Computed values

Within r²SCAN, Cu4AlGaS6 (space group Cm) ((001)-plane biaxial strain: +2.4%) is found to have a lowest zone-center optical phonon frequency (negative if imaginary) of 69.39 cm⁻¹.
Within PBEsol, Mg5HgO6 (space group P-6m2) is found to have a bulk modulus K of 118 GPa.
Sr2SiF8 (space group C2/m) was studied in LDA (remark: doubtful), where its direction-averaged hole mass m_h (harmonic mean) equals 2.277 m_e.
YPtAuAg (space group I-4m2) (ε_[001] = -0.5%, uniaxial) was studied in MS-PBEl, where its mean atomic volume equals 18.5 Å3/atom.
PbCd3S4 (space group Cm) (keeping the PbCd3Se4 lattice) was studied in r²SCAN (remark: without LO-TO splitting), where its highest-frequency Γ mode without LO–TO splitting equals 264 cm⁻¹.
Ruddlesden-Popper Ba2ZrO4 (space group I4/mmm) (+2% uniaxial strain along [100], other dimensions held) was studied in DD-RSH-CAM, where its theoretical smallest direct gap equals 5.984 eV.
NaH2N (space group P-421m) ((001)-plane biaxial strain: -1%) was studied in LDA, where its lowest zone-center optical phonon frequency (negative if imaginary) equals 160.4 cm⁻¹.
Within LDA, Sr2BeN2 (space group I4/mmm) (remark: doubtful) is found to have an orientationally averaged electronic relative permittivity ε_r,∞ of 5.729 and a mean long-wavelength refractive index of 2.394.
Within PET-OMat-S (machine-learned potential), Cu2In4SbPSe4 (space group C222) is found to have a lowest zone-center optical phonon frequency (negative if imaginary) of 39.66 cm⁻¹.
Within MS0, Cu2InGaO4 (space group P2/m) is found to have a formation energy from the elements of -1.30 eV atom⁻¹.
Within r²SCAN, CaNiLiGa (space group R3m) is found to have a mean atomic volume of 18.7 Å3/atom.
RbYRuH6 (space group F-43m) was studied in MACE-MPA-0 (machine-learned potential), where its mean atomic volume equals 11.6 Å3/atom.
Within rSCAN, ordered GaP0.25Sb0.75 (space group R3m) is found to have a D(E) averaged from about 0.2 eV below to about 0.2 eV above E_F of 0.034 states/eV per atom.
SrLaAg2Ga2 (space group P-3m1) was studied in PET-OMAD-S (machine-learned potential), where its mean atomic volume equals 24.2 Å3/atom.
Y3PTe2 (space group P-3m1) was studied in HSE06 (remark: doubtful: it includes the strain energy of another functional's geometry), where its formation energy from the elements equals -1.70 eV atom⁻¹.
TaHf2S2Se4 (space group P3m1) was studied in HSE06, where its theoretical band gap equals 0.00 eV.
Within PET-OMat-S (machine-learned potential), HfTaNi6 (space group P-6m2) is found to have a mean atomic volume of 12.5 Å3/atom.
Within HSE06, MnCr2SnO6 (space group R3) is found to have a mean atomic volume of 10.6 Å3/atom.
In2GaAsBi2 (space group Cm) was studied in PBEsol, where its θ_D from elastic constants equals 166.1 K.
GaB2N2P (space group I-4m2) was studied in LDA, where its theoretical band gap equals 0.83 eV.
Within r²SCAN, PbGe2S2Se (space group Cmc21) is found to have a lowest zone-center optical phonon frequency (negative if imaginary) of 31.92 cm⁻¹.
Within PBEsol, Sn3Ge3Se3STe2 (space group Cm) is found to have a Voigt–Reuss–Hill shear modulus of 25.62 GPa, a Young's modulus E in the Hill approximation of 63.99 GPa, a highest Γ-point phonon frequency of the simulation cell of 215.6 cm⁻¹, a formation energy referenced to the Cm phases of Sn3Ge3Se4Te2 and Sn3Ge3S4Te2 of -2.620 meV/atom, a Hill-averaged Poisson ratio of 0.249 and an isotropic aggregate V_P of 3.573 km/s.
Within PBEsol0, LiFeF6 (space group R-3) ([0001], [11-20] shear strain component = +5.4%) is found to have a lowest zone-center optical phonon frequency (negative if imaginary) of 79.01 cm⁻¹.
delafossite PdCoO2 (space group R-3m) was studied in PBEsol+DMFT, where its largest long-lived d-shell local moment in the paramagnetic state equals 0.070 μB, its maximum equal-time d-shell moment equals 1.029 μB and its quasi-particle mass in units of the bare band mass equals 1.229.